First-principles data

Crystal, Symmetry, Case, Functional, Result
ordered Sn₀.₅Ge₀.₂₅Si₀.₂₅O₂, Cmm2, "biaxial ε_∥ = +2%, (001) plane", DFT-PBE, atomic volume 11 Å³/atom
Ba2 Mn3 O9 Sr1, P6₃/mmc, -, DFT-r2SCAN, "computed gap between occupied and unoccupied bands at the sampled k-points (may overestimate the band gap, reported as 0 below 0.1 eV) 1.60 eV"
GeCuPF, P4/mmm, on the lattice of SnCuPF, PET-MAD-S 1.6 (machine-learned potential), Voigt–Reuss–Hill shear modulus 26.48 GPa; Young's modulus E in the Hill approximation 64.34 GPa; C11 59.46 GPa; C12 -8.78 GPa; C13 30.48 GPa; C33 226.5 GPa
Mg2HfGeO6, R3, -, DFT-PBE, formation enthalpy -2.6 eV/atom